orthorhombic Pd₂Ge₃ (Pnma, orthorhombic)
functional: GGA-PBEsol
electronic DOS in a window of about ±0.4 eV centered on the Fermi energy: 0.243 states/eV per atom
shear modulus (VRH average): 53.32 GPa
modulus of elasticity (Hill average): 139.2 GPa
Poisson's ratio (Voigt–Reuss–Hill average): 0.305

La4CoCl5 (C2/m), (010) surface, 8.7 Å film
functional: r²SCAN
theoretical lowest direct bandgap: 0.202 eV